compound  symmetry  case  method  result
Kr  Fm-3m  -  HSE06+D3  volume per atom 54.6 A^3/atom
tetragonal NiCu3Al  #107  under 7.5 GPa  PBEsol  near-Fermi-level density of states (DOS, window half-width ≈ 0.2 eV) 0.425 states/eV per atom
monoclinic CoPdNi2Si4  #6  (001) biaxial strain, ε∥ = +3%, ε⊥ = 0  MS-B86bl  near-Fermi-level density of states (DOS, window half-width ≈ 0.2 eV) 0.271 states/eV per atom; strain energy 27.64 meV per atom; direction-averaged in-plane stress σip (positive for tension) 11.00 GPa
MnPt2PdCo2  P4mm  -  rVV10  volume per atom 13.9 A^3/atom